We ran PBEsol ΔSCF on r2SCAN+rVV10 geometries on a C atom (bonded to 3 H and Si; one of 3 alike) of intact adsorbed SiMe3F on monoclinic HfO$_{2}$($\bar{1}$11) hydroxylated to 2.3 bridged and 2.3 terminal OH groups/nm² (adsorbed at an areal density of 0.76/nm²) (remark: its lab check passed, but had no case like this; at best metastable, as a reacted form is lower) and found that its C 1s binding energy (referenced to the vacuum level of the adsorbate-free surface, calibrated to one measured line) is 290.04 eV.
When a C atom (bonded to 3 C) of intact adsorbed Sc(MeCp)3 on α-cristobalite SiO$_{2}$(101) with 4.9 Q³ silanols/nm² (adsorbed at an areal density of 0.61/nm²) is calculated with r2SCAN ΔSCF on r2SCAN+rVV10 geometries (remark: its lab check passed, but had no case like this; partly dissociated, with a bond stretched by over 18%), the C 1s binding energy (referenced to the vacuum level of the adsorbate-free surface, calibrated to one measured line) is 288.63 eV.
We ran PBEsol ΔSCF on r2SCAN+rVV10 geometries on a C atom (in C4H12N2Sb; bonded to 3 H and N; one of 4 alike) of the adsorbed product of the step O-H* + Sb(NMe2)3 → O-Sb(NMe2)2* + HNMe2 on hydroxylated α-Al2O3(0001), with 15.3 bridging OH per nm² (coverage 0.73 per nm²) (remark: its lab check passed, but had no case like this; the product may have lower forms; less sure, as electrons probably drifted into a level that the hole pulls down) and found that its C 1s binding energy (referenced to the vacuum level of the adsorbate-free surface, calibrated to one measured line) is 290.12 eV.
When a C atom (in C2H5Zn; bonded to 3 H and C) of reacted ZnEt2 (split into C2H5Zn (on Ge and O) and C2H5 (on Si)) on Si$_{0.5}$Ge$_{0.5}$(100) slab with one Si-bound OH and one Ge-bound H per dimer, alternating between the two sides of the row (adsorbed at an areal density of 0.82/nm²) is calculated with r2SCAN ΔSCF on r2SCAN+rVV10 geometries (remark: its lab check passed, but had no case like this; one random arrangement of the alloy; other products may be lower), the C 1s binding energy (referenced to the vacuum level of the adsorbate-free surface, calibrated to one measured line) is 289.58 eV.